Simulation summary

AsInS3, P dopant on an As site in a sheet, substitution level 1/4
functional: vdW-DF3-opt2
calculated widest gap in the density of states around EF: 0.841 eV
calculated highest occupied to lowest unoccupied eigenvalue gap: 0.841 eV

Al4Ga3P7 (No. 44), In dopant on an Al site (site 1 of 2), substitution level 1/8
functional: WC
calculated widest gap in the density of states around EF: 1.459 eV
calculated highest occupied to lowest unoccupied eigenvalue gap: 1.459 eV

Li6PO5Br (F-43m), neutral Br vacancy, 52-atom cell
functional: r2SCAN meta-GGA
calculated widest gap in the density of states around EF: 3.860 eV
calculated highest occupied to lowest unoccupied eigenvalue gap: 1.030 eV

IrO12Y6 (No. 148)
functional: vdW-DF-cx
calculated widest gap in the density of states around EF: 2.699 eV
calculated highest occupied to lowest unoccupied eigenvalue gap: 0.402 eV

In2SnS5 (P1)
functional: TM
calculated widest gap in the density of states around EF: 1.725 eV
calculated highest occupied to lowest unoccupied eigenvalue gap: 1.725 eV

CdFeC2O6 (R-3)
functional: PBEsol0
remark: doubtful
calculated widest gap in the density of states around EF: 3.879 eV

half-Heusler BiNiSc, Sb dopant on a Bi site, substitution level 1/8
functional: HSE06 hybrid DFT
calculated widest gap in the density of states around EF: 0.290 eV
calculated highest occupied to lowest unoccupied eigenvalue gap: 0.290 eV

teepleite (BClH4Na2O4), F dopant on a Cl site, substitution level 1/4
functional: HSE06 hybrid DFT
calculated widest gap in the density of states around EF: 6.641 eV
calculated highest occupied to lowest unoccupied eigenvalue gap: 6.641 eV

Nb2O5 (P-1), Ru substituting for Nb, 1 in 8
functional: HISS
calculated widest gap in the density of states around EF: 3.372 eV
calculated highest occupied to lowest unoccupied eigenvalue gap: 3.372 eV
M_tot per cell: 3 Bohr magnetons
largest local spin magnetic moment μ_spin: 1.534 Bohr magnetons
experiment: undoped Nb2O5 (phase not stated): band gap = 3.49 eV (approximate)

cubic CaSiO3 perovskite (Pm-3m), B substituting for Si, 1 in 8
functional: HSE06 hybrid DFT
calculated widest gap in the density of states around EF: 5.461 eV
calculated highest occupied to lowest unoccupied eigenvalue gap: 0.000 eV

Li5NBr2 (Immm)
functional: HSE06 hybrid DFT
calculated widest gap in the density of states around EF: 3.335 eV
calculated highest occupied to lowest unoccupied eigenvalue gap: 3.335 eV

TeZn (No. 181), Ir dopant on a Zn site, substitution level 1/12
functional: HSE06 hybrid DFT
calculated widest gap in the density of states around EF: 0.662 eV
calculated highest occupied to lowest unoccupied eigenvalue gap: 0.000 eV
experiment: undoped TeZn (phase not stated): band gap = 2.25 eV (direct, mainly room-temperature values)

thortveitite-type Ge2O7Sc2, Ti dopant on a Ge site, substitution level 1/6
functional: DFT (PBEsol)
calculated widest gap in the density of states around EF: 4.305 eV
calculated highest occupied to lowest unoccupied eigenvalue gap: 4.305 eV

B2S4Sr (No. 9), N dopant on a S site (site 2 of 4), substitution level 1/24
functional: r2SCAN meta-GGA
remark: doubtful
calculated widest gap in the density of states around EF: 1.872 eV

Ag2BeSiTe4 (No. 82), Au dopant on an Ag site (site 1 of 2), substitution level 1/16
functional: SCAN+rVV10
calculated widest gap in the density of states around EF: 1.163 eV
calculated highest occupied to lowest unoccupied eigenvalue gap: 1.163 eV

AlB3Ga3N7 (No. 160), O dopant on a N site (site 7 of 7), x_O = 14.3%
functional: DFT (PBEsol)
calculated widest gap in the density of states around EF: 0.328 eV
calculated highest occupied to lowest unoccupied eigenvalue gap: 0.000 eV